With rev-vdW-DF2 on r2SCAN+rVV10 geometries, we obtain for the reaction Si-O + NH3 → Si-NH2 + H-O of one molecule with one Si-O bond in CaMgSi<sub>2</sub>O<sub>6</sub> glass (at one 1.62 Å bond picked for a low transition state, with the attacked Si bonded to 4 O, and the leaving O to 1 Si, 2 Mg and 1 Ca at angles of 77°, 96° and 147° to the bond) (remark: barely checked against measurements; a learned potential made the glass; other bonds change too; probably about 0.2 eV too low, to judge by coupled cluster on molecules; the search is unsure in glasses with a metal; the highest of 3 saddles; includes the molecule's move from another atom, where it may react more easily; the attacked bond doesn't fully break) an activation energy E<sub>a</sub> from the lowest-energy pre-reaction state at the bond of 1.54 eV.

With PBEsol ΔSCF on HSE06 geometries, we obtain for an In atom (bonded to 5 O at 2.11 to 2.28 Å and 1 N at 2.36 Å; bonded to the added N; 2.7 Å into the amorphous In3GaZn2O8 from the interface) at N on O's site with added H (charge 0; 2.4 Å into the amorphous In3GaZn2O8 from the interface) in a stack of a-HfO<sub>2</sub>/a-In<sub>3</sub>GaZn<sub>2</sub>O<sub>8</sub> stack (remark: atoms' shifts narrowly missed their lab check; one small model of the interface) a ΔBE(In 3d) vs. the interior mean of defect-free amorphous In<sub>3</sub>GaZn<sub>2</sub>O<sub>8</sub> of -0.10 eV, an In 3d initial-state shift with respect to the average binding energy in the interior of the amorphous In<sub>3</sub>GaZn<sub>2</sub>O<sub>8</sub> without the defect of -0.06 eV and a screening contribution to the In 3d binding-energy shift with respect to the average inside the a-In<sub>3</sub>GaZn<sub>2</sub>O<sub>8</sub> without the defect of -0.04 eV.

With r2SCAN+rVV10, we obtain for the etch step Br2(g) → Br (on 1 O) + Br (on 1 Sn) (Br2 breaking its Br-Br bond) on bare rutile SnO2(110) (1.29 nm² cell) (remark: sensitive to the slab's thickness) an E<sub>HOMO</sub> − E<sub>vac</sub> of the slab before reaction of -7.83 eV, a slab conduction band minimum (CBM) including surface states, relative to vacuum, before reaction of -6.43 eV and a Δμ<sub>⊥</sub> per cell (initial surface → adsorbed products, outward positive) of 0.08 e Å.

With r2SCAN with half a core hole, we obtain for a hydroxyl's O at interstitial H (charge +1) in amorphous In-Zn oxide (In:Zn = 2:1) (remark: such values missed their lab check; a learned potential made the glass; some sites aren't minima in HSE06; some sites include a lasting rearrangement of the glass) an arithmetic mean of the oxygen K-edge onsets of 32 sites (defined at 0.25 Mb, 1 eV spectral broadening, energy axis calibrated with the measured ZnO peak) of 533.28 eV, a lower end of the range of oxygen K-edge onsets across 32 sites (defined at 0.25 Mb, 1 eV spectral broadening, energy axis calibrated with the measured ZnO peak) of 532.27 eV, a highest site-resolved O K-edge NEXAFS onset (32 sites, threshold of 0.25 Mb, spectra broadened by 1 eV and calibrated to the experimental peak of ZnO) of 534.12 eV, a 1σ width of the distribution of O K-edge absorption onset energies over 32 sites of 0.41 eV, a photon energy at which the O K-edge absorption cross-section rises to 0.25 Mb (mean of the 5 sites where the absorber is bonded to 2 In, 1 eV broadening, calibrated on the experimental ZnO peak) of 532.81 eV and an O K-edge XANES onset at 0.25 Mb (mean of the 10 sites with 2 In and 1 Zn nearest neighbours, broadened by 1 eV, energy scale aligned to the measured ZnO peak) of 533.35 eV.

With RPBE//r2SCAN+rVV10, we obtain for the reaction H2O(g) → O(surface) + H2(g) on initially bare cubic TaN(100), after adsorbing 20.8 O per nm² (0.77 nm² cell) (remark: not checked against measurements; a rebuilt layer, which a real surface needn't reach; r2SCAN+rVV10's magnetism here may be an artefact; the slab may be too thin; the starting surface has a lower form) a mean differential reaction energy over the range from zero to this coverage of -1.51 eV.

Calculations on gaseous CoCp(CO)(NCMe) (name: (acetonitrile)(carbonyl)(cyclopentadienyl)cobalt) with PBE0-D3(BJ)//ωB97X-D3(BJ) (remark: a ground state's spin is unsure) yield a singlet–triplet electronic energy gap (E<sub>T</sub> − E<sub>S</sub>) of 0.09 eV.

With B3LYP-D4/C-PCM with no outer waters, we obtain for the monocation [MgBr(H<sub>2</sub>O)<sub>5</sub>]⁺ in water solution (octahedrally coordinated, singlet spin state) a d(Mg–Br) of 2.629 Å, a minimum Mg–O(H2O) bond distance of 2.095 Å and a longest Mg–OH2 bond length of 2.105 Å.

With r2SCAN+rVV10, we obtain for the reaction HF(g) → HF(surface, split or whole) on fluorinated α-Al<sub>2</sub>O<sub>3</sub> (0001) surface with 15.3 bridging F/nm², after uptake of 2.9 HF/nm² (1.37 nm^2 surface supercell) (remark: not checked against measurements; a rebuilt layer, which a real surface needn't reach) a mean differential reaction energy over the range from zero to this coverage of -0.74 eV and an average reaction energy from 1.5 per nm² to this coverage of -0.92 eV.

With r2SCAN with HSE06 band edges + a polaron self-interaction correction, we obtain for a zirconium substitutional on aluminum in InAl<sub>3</sub>As<sub>4</sub> (P-43m) (chemically ordered alloy) (remark: less sure for a partly filled d or f shell; this method missed its lab check) a charge-state transition level (+/0) referenced to the VBM of 1.37 eV and a charge-state transition level (+/0) under the CBM of 0.78 eV.

With DD-r2SCAN, we obtain for a complex of a gallium substitutional on aluminum and a vacant aluminum site in wurtzite aluminum nitride (P6<sub>3</sub>mc) (spin magnetic moments of 3 and 2 μB in charge states 0 and -1, respectively) (remark: such values missed their lab check) a relaxation energy in charge state 0, from the equilibrium geometry of charge state -1 of 0.71 eV, a mean number of phonons emitted (Huang–Rhys factor) on relaxing in charge state 0 from the charge -1 geometry of 11, an accepting-mode phonon energy ħΩ for charge state 0, along the 0/-1 configuration coordinate of 57 meV, a relaxation energy in charge state -1, from the equilibrium geometry of charge state 0 of 0.73 eV, a mean number of phonons emitted (Huang–Rhys factor) on relaxing in charge state -1 from the charge 0 geometry of 11 and an accepting-mode phonon energy ħΩ for charge state -1, along the 0/-1 configuration coordinate of 60 meV.

Calculations on a sulfur substitutional on oxygen in monoclinic gallium(III) oxide (O site surrounded by 3 Ga atoms averaging 1.91 Å away, m<sub>tot</sub>(q = +1) = 1 μB, m<sub>tot</sub>(q = 0) = 0 μB) with hybrid DFT (HSE06) (remark: one charge is never the lowest (negative U); such values missed their lab check) yield an emission FWHM at 0 K for electron capture in charge state +1 of 0.57 eV.

With ωB97X-D3(BJ), we obtain for the transition state of the gas-phase insertion TiCpCl3 + SiF2 → Ti(SiClF2)CpCl2 (on the singlet potential energy surface) a length of the Ti-Cl bond being cleaved of 2.30 Å, a Ti–Cl Mayer BO (bond being broken) of 0.89, a r(Ti–Si) for the bond being formed of 3.22 Å, a Mayer bond order (MBO) of the Ti–Si bond being formed of 0.23, a r(Si–Cl) for the bond being formed of 2.63 Å and a Mayer bond order (MBO) of the Si–Cl bond being formed of 0.32.

With r2SCAN+rVV10, we obtain for the reaction B2H6(g) → BH3* + BH3* (dissociative adsorption; the two halves go to neighbouring atoms of two dimers in one row) at whichever two nearby dimer atoms give the lowest path (bare Ge and bare Ge) on 2×1-reconstructed clean Ge(001) (periodic surface cell, 2.56 nm²) a R_B–Ge (product, shorter of two bonds formed) of 2.09 Å and a product B–Ge distance for the longer of the two bonds formed in the reaction of 2.19 Å.

Calculations on an O vacancy with added H and F near the interface of GeO2 on Ge(001) (0.4 Å into the amorphous GeO2 from interface 1) with TASK (remark: one site in one model; shallow levels aren't counted) yield an equilibrium charge state for any Fermi level position in the Ge gap of 0.00 e.

Calculations on Ta on Sb's site in stibnite Sb2S3 (Pnma) (on the 4c site with 5 S neighbours at a mean 2.70 Å) with hybrid DFT (HSE06) (remark: a lower state may be missing) yield a ZPL (h⁺ capture at q = +1) of 1.33 eV, an E<sub>rel</sub> (h⁺ capture at q = +1) of 0.35 eV, an average phonon energy for hole capture in charge state +1 of 25 meV, a lower bound on the Huang–Rhys factor S for hole capture in charge state +1 of 13.9, a classical barrier for nonradiative hole capture in charge state +1 of 0.68 eV and a peak emission energy E<sub>em</sub> for hole capture at charge +1 (if radiative) of 0.98 eV.

With hybrid DFT (HSE06), we obtain for a complex of a chlorine substitutional on oxygen and a fluorine interstitial defect in monoclinic zirconium dioxide (charge -1, spin 1/2, on the O site with 3 Zr at a mean 2.09 Å, about C1 symmetry, nucleus: Zr with 7 O at 2.04 to 2.35 Å and 1 Cl at 3.26 Å, 4.01 Å from the atom with the most spin) (remark: hardly checked against measurements for such a metal; the orbital term is left out, and may be large; the isotropic part lacks core polarization) a Zr-91 spin-dipolar hyperfine constant A<sub>dip</sub> (A∥ = A<sub>iso</sub> + 2A_dip) of 0.84 MHz.

Calculations on a complex of a boron substitutional on carbon and a beryllium substitutional on silicon in 4H-silicon carbide (most favourable atomic arrangement for each defect charge) with DD-r2SCAN (remark: not checked against measurements) yield a relaxation volume of the defect with charge -1, electron chemical potential at the VBM of 4.4 Å³, a relaxation volume ΔV<sub>rel</sub> of the -1 charge state, Fermi energy at the conduction band edge of 3.9 Å³, a formation energy shift per percent of tensile biaxial (001) strain, q = -1, at E<sub>F</sub> = E<sub>V</sub> of -56 meV/%, a strain derivative of the defect formation energy for uniaxial stress along [100] (tensile strain positive), charge state -1, E<sub>F</sub> at the VBM, minimum over defect orientations of -67 meV/% and a max. dE_f/dε over orientations (uniaxial stress ∥ [100], tensile ε > 0, q = -1, E<sub>F</sub> = E<sub>VBM</sub>) of 0 meV/%.

With binary-encounter-Bethe (BEB) theory on G0W0 levels//ωB97X-D3(BJ), we obtain for gaseous CFCl (name: chlorofluoromethylene) (remark: not checked against measurements) a Maxwellian electron-impact ionization rate coefficient at T<sub>e</sub> = 2 eV of 7.7e-17 m³/s, a Maxwellian electron-impact ionization rate coefficient at T<sub>e</sub> = 3 eV of 7.8e-16 m³/s, a Maxwellian electron-impact ionization rate coefficient at T<sub>e</sub> = 5 eV of 6e-15 m³/s and a Maxwellian electron-impact ionization rate coefficient at T<sub>e</sub> = 10 eV of 3.5e-14 m³/s.

Calculations on the band of the Si-O stretch of OH bonded to Si (mixed with the symmetric N-C stretch of CH3 bonded to N; the higher in wavenumber of 2 such; 2 modes per cell) at the reacting site after the step O-H* + Mo(NMe2)4 → O-Mo(NMe2)3* + HNMe2 on α-cristobalite SiO2(101) with 4.9 single silanols per nm² (1.6 nm² cell) with DFT (PBEsol) (remark: such values missed their lab check in r2SCAN+rVV10; the product may have lower forms) yield an intensity-weighted harmonic frequency ΣI_iω_i/ΣI_i of 947 1/cm.

With r2SCAN ΔSCF, we obtain for a complex of a fluorine substitutional on oxygen and a fluorine substitutional on oxygen in wurtzite beryllium oxide (charge -2, atom: F with 2 Be at 1.52 to 1.68 Å, part of the defect) (remark: such values missed their lab check, which had only other elements) a ΔE<sub>B</sub>(F 1s) relative to F_O (q = +1) of -4.54 eV, a F 1s initial-state CLS vs. F_O (q = +1) of -4.81 eV and a F 1s XPS shift due to final-state effects (referenced to fluorine substituting for oxygen in the +1 charge state) of 0.27 eV.

With scalar-relativistic Hartree-Fock, we obtain for a neutral Hf atom interacting with a neutral Tl atom in vacuum (zero of energy at infinitely separated atoms, lowest electronic state obtained) (remark: not checked against measurements) a pair potential V(r) at r = 1 Å of 328.9 eV and a pair potential V(r) at r = 1.1 Å of 210.4 eV.

With rev-vdW-DF2, we obtain for BH<sub>2</sub> on acac-precovered Ir(111) (1.9 acac/nm²) (1.61 nm² cell, acac: acetylacetonate) (remark: this method missed its lab check on clean surfaces) a formation energy relative to BH<sub>3</sub>(g) and H<sub>2</sub>(g) of -2.18 eV.

With DFT (r2SCAN), we obtain for F on O's site next to N on O's site in cubic Sc2O3 (Ia-3) (in its lowest form at each charge) (remark: not checked against measurements) a relaxation volume of the defect with charge +1, electron chemical potential at the VBM of 3.5 Å³ and a relaxation volume ΔV<sub>rel</sub> of the +1 charge state, Fermi energy at the conduction band edge of 4.9 Å³.

Calculations on the dissociation of adsorbed TiCl<sub>4</sub> into adsorbed TiCl<sub>3</sub> and Cl on the H-covered, Al-terminated Al<sub>3</sub>Ti(110) surface (17.1 H nm⁻²) (cell cross-section 1.4 nm^2) with harmonic transition-state theory on r2SCAN+rVV10//rev-vdW-DF2 (remark: the same calculation in rev-vdW-DF2 missed its lab check on clean surfaces' barriers; the search may have missed a lower arrangement of the layer; may be too fast, as any rise to the separated fragments isn't counted) yield a log10 γ (reaction probability per gas-phase collision with the surface, no blocking by the layer, 300 °C) of 0.0.

With HSE06 ΔSCF on r2SCAN geometries, we obtain for an In atom (with a share of the trapped electrons; neighbours O at 2.06, 2.24 and 2.30 Å; nearest metal In at 2.91 Å; 1.34 Å from the defect) at an O vacancy (charge 0; the missing O was bonded to 2 In and 1 Ga; nearest metals In at 1.3 Å, In at 1.8 Å, Ga at 2.9 Å, Zn at 3.3 Å and Zn at 3.5 Å) in amorphous In-Ga-Zn-O (In:Ga:Zn = 1:3:2) (remark: not checked against measurements; a learned potential made the glass) an In 3d chemical shift in binding energy, referenced to the average of all In sites in the defect-free film of -0.26 eV.

With LAK on r2SCAN geometries, we obtain for an In atom (neighbours O at 2.05, 2.13 and 2.16 Å; nearest metal Zn at 3.02 Å; 2.11 Å from the defect) with the most spin in its sphere at an O vacancy (charge +1; the missing O was bonded to 2 In and 1 Zn; nearest metals In at 2.1 Å, Zn at 2.4 Å, Zn at 2.8 Å, Zn at 3.7 Å and Ga at 4.0 Å) in InGaZnO<sub>4</sub> in a low-density amorphous state at 4.75 g/cm³ (remark: a learned potential made the glass; this form is never the stable one in HSE06) a s contribution to the local spin moment in the PAW sphere of 0.221 electrons, a p spin population ρ<sub>p</sub> inside the atom's PAW sphere of 0.095 electrons and a d spin density integrated over the atom's PAW sphere of -0.011 electrons.

With LAK on r2SCAN geometries, we obtain for Zn<sub>2</sub>SnO<sub>4</sub> (P<sub>4122</sub>) with 6.25% Zr substitution for Zn (1.5×10²¹ cm⁻³) (periodically repeated neutral dopants, site with 6 O neighbors and point symmetry 2, r2SCAN lattice constants of the pristine host, no SOC) (remark: not checked against measurements; another form is close in energy, and other methods may prefer it) a number of free electrons donated by each dopant atom of 2.

Calculations on Ga on P's site in zinc-blende GaP (F-43m) (net spin 1 μB at charge -1 and 0 μB at charge -2) with HISS (remark: such values missed their lab check) yield a relaxation energy in charge state -1, from the equilibrium geometry of charge state -2 of 0.30 eV, a mean number of phonons emitted (Huang–Rhys factor) on relaxing in charge state -1 from the charge -2 geometry of 13, an accepting-mode phonon energy ħΩ for charge state -1, along the -1/-2 configuration coordinate of 22 meV, a relaxation energy in charge state -2, from the equilibrium geometry of charge state -1 of 0.35 eV, a mean number of phonons emitted (Huang–Rhys factor) on relaxing in charge state -2 from the charge -1 geometry of 13 and an accepting-mode phonon energy ħΩ for charge state -2, along the -1/-2 configuration coordinate of 26 meV.

Calculations on an added Hf atom in a-HfO<sub>2</sub> (charge: +4, configurational average over supercells) with r2SCAN+rVV10 on r2SCAN geometries (remark: not checked against measurements; a learned potential made the glass; a lower path may be missing; the glass settles at the lowest site, which raises the barrier) yield a migration energy barrier to a distance of 10 Å, referenced to the lowest site of 5.16 eV.

With RPBE ΔSCF on r2SCAN+rVV10 geometries, we obtain for a surface W atom (bonded to 10 W, and to N of the adsorbate; 0.1 Å above the adsorbate-free surface's top heavy atom) beside intact adsorbed NEt3 on bare W(110) surface (at a coverage of 0.88/nm²) (remark: its lab check passed, but had no case like this) a W 4f7/2 core-level binding energy (CLBE, Fermi-level reference, aligned to one measured peak) of 31.29 eV and a ΔBE(W 4f7/2) vs. the substrate peak of -0.10 eV.

With DFT-LDA, we obtain for a 4-layer stack of MoSi2N4 in AbBcBbA BcCaCcB CaAbAaC BcCaCcB stacking (stacking written from the bottom layer up, anion sites capitalized) (remark: not checked against measurements) a calculated E<sub>g</sub> of 1.5 eV.

Calculations on the aqueous cleavage of the Si-Si bond of SiF-Si at a corner of a ten-atom cage cut from silicon and capped with H, as on a (111) face (a cluster model of silicon) by acid hydrolysis with H3O⁺ (associative pathway, 3 additional explicit waters, etchant concentration 1 mol/L) with ωB97M-V/SMD//B3LYP-D4 (remark: this method missed its lab check; rough, as its top isn't a saddle; a lower path may exist; probably too high, as the hydronium must stay beside the bond) yield a gas-phase electronic term ΔE‡_gas of the Gibbs energy of activation at 25 °C of 235.9 kJ/mol, a continuum solvation correction ΔΔG_solv to the free-energy barrier at 25 °C of -133.6 kJ/mol, a zero-point correction to the Gibbs free energy barrier at 25 °C of 4.9 kJ/mol, a thermal enthalpy contribution to the Gibbs free energy of activation at 25 °C of -4.7 kJ/mol and an entropy correction (-TΔS) to the Gibbs activation energy at 25 °C of 62.5 kJ/mol.